First-principles data

[r2SCAN+rVV10] amorphous HfO2 film surface carrying 6.7 fluorine atoms per nm², ligand transfer F* + Zn(C2H5)2 → C2H5* + ZnF(C2H5), which hands C2H5 to a top Hf atom (originally bonded to 5 F and 1 O), 1.19 nm² supercell (remark: one patch of a glass that a learned potential made; the surface is metastable, as it has a lower form): ΔZPE of activation from the adsorbed state = -0.02 eV, zero-point vibrational energy correction to the TS energy, with separated reactants as the zero of energy = -0.01 eV, change in zero-point energy on adsorption, before reaction = 0.02 eV, ZPE(separated products) − ZPE(separated reactants) = -0.01 eV
[TASK on r2SCAN geometries] ZnO (space group P63mc) doped with 2.6×10²¹ cm⁻³ Y (6.25% of the Zn sublattice), periodic dopants in the neutral charge state, lattice vectors of the r2SCAN-relaxed undoped host, spin-orbit effects omitted (remark: not checked against measurements): EF − EC (undoped host with the same number of electrons in jellium) = 1.741 eV
[PBE0-D3(BJ)/SMD//B3LYP-D4] the aqueous oxidation of the Ge-Si bond of Ge(OSiH3)(SiH3)2-SiH3 (a cluster model of SiGe under its native oxide) by H2O2, 3 further explicit waters, etchant at 1 mol/L, multistep oxidation (remark: this method missed its lab check): Gibbs free energy of the reactant complex relative to the separated reactants at 25 °C = 26.7 kJ/mol, free energy at 25 °C of the 1st intermediate, before bond scission, taking the separated reactants as zero = 69.8 kJ/mol, second-intermediate free energy ΔG measured from the separate reactants at 25 °C (bond ruptured, nothing bound in its place) = 65.8 kJ/mol, Gibbs energy of the third transition state relative to the separated reactants (Ge-O forms, O-O breaks and 2 H transfers, 25 °C) = 98.1 kJ/mol, G(product complex) − G(separated reactants) at 25 °C = -401.3 kJ/mol
[transition-state theory on rev-vdW-DF2//r2SCAN+rVV10] bare Ru(0001), reaction [C2H3O2]* + MoO2Cl2 → Cl* + [C2H3O2]MoO2Cl* at a full inhibitor layer of acetic acid (bound by AcOH → C2H3O2* + ½ H2; 7.6 per nm²), 1.57 nm² cell, gas at 10 Pa (remark: not checked against measurements; a lower path may exist; an unconfirmed saddle; the adsorbed precursor is ionized, so this holds only at about one per cell; the product can fall back, so it assumes a further step that takes 1 s; with estimated vibrations): log10 of the net rate per site in s⁻¹ at 250 °C, ignoring competing reactions = -19.4, log10 of the net rate per site in s⁻¹ at 400 °C, ignoring competing reactions = -18.1, log10 of the net rate per site in s⁻¹ at 550 °C, ignoring competing reactions = -17.3
[r²SCAN] non-crystalline In–Ga–Zn oxide with [In]:[Ga]:[Zn] = 2:1:1, 18 Ga atoms, defect-free, melt-quenched sample 4 (remark: not checked against measurements; a learned potential made the glass): mean initial-state ΔEB(Ga 1s) for the 11 sites with Ga–O coordination number 4 (zero at the mean of all Ga sites) = 0.00 eV, mean initial-state ΔEB(Ga 1s) for the 6 sites with Ga–O coordination number 5 (zero at the mean of all Ga sites) = -0.02 eV
[scalar-relativistic MP2] neutral V atom interacting with a neutral Co atom in vacuum, pair energy minus the sum of the isolated-atom energies, lowest state found (remark: not checked against measurements; far from CCSD(T), as second order isn't enough): pair potential V(r) at r = 1.1 Å = 24.50 eV, pair potential V(r) at r = 1.5 Å = -5.819 eV, pair potential V(r) at r = 1.8 Å = -5.382 eV
[HSE06 on r2SCAN+rVV10 geometries] polar orthorhombic (Pca21) HfO2 with Y on 3.12% of the cation sites and Nb on 3.12% of the cation sites, stress-free, one quasi-random Hf30YNbO64 cell, uniform polarization reversal with oxygen crossing the cation planes, through Pbcm: calculated band-gap energy (at the transition state) = 4.80 eV
[one-shot HSE06 on r2SCAN+rVV10 orbitals and geometries] 8-cation-layer unsupported (100) slab of anatase TiO2 (space group I41/amd), 2×1 slab model with a 72 Å² cross section, 10 H2O added to each of its two faces (remark: not checked against measurements; some molecules are loosely bound and turn easily; sensitive to the arrangement of H; one-shot gaps come out too wide in this compound; the k-mesh can miss a band edge): electron affinity χ (two-surface average) = 2.83 eV, calculated band-gap energy (counting any surface states) = 4.27 eV
[r²SCAN] 180° DW on (31-40) in wurtzite-type MgTe, array of kinks spaced 3.5 cells apart on an IDB*, wall moves as the kinks move, -3% equibiaxial strain in the (0001) plane (remark: not checked against measurements): domain wall energy = 94.7 mJ/m², activation energy per unit area for moving the entire domain wall one step = 51.5 mJ/m², polarization change across the domain wall = 95.0 μC cm⁻²
[r2SCAN-D4/SMD//B3LYP-D4] the aqueous cleavage of the Si-Si bond of Si(SiH3)F2-SiH3 (a cluster model of silicon) by F⁻ with NH4⁺, 3 further explicit waters, etchant at 1 mol/L, its parts already together, associative path (remark: this method missed its lab check; in ωB97M-V/SMD it lies below a neighboring minimum, so is no barrier from that side): G_rel of the 3rd TS (2 H transfers, T = 25 °C, separated reactants as reference) = 28.1 kJ/mol
[ωB97M-V//ωB97X-D3(BJ)] dissociative electron ionisation of an isolated IrF2 molecule giving neutral IrF, F⁺ and 2 outgoing electrons (remark: not checked against measurements): thermodynamic threshold (T = 0 K) = 22.35 eV
[ωB97X-D3(BJ)] gaseous AuI2, name: gold diiodide: Hirshfeld charge on Au = 0.17 e, Hirshfeld partial charge on each iodine atom = -0.09 e, integrated spin density on the Au atom (Hirshfeld partitioning) = 0.21, Hirshfeld atomic spin population of each I = 0.39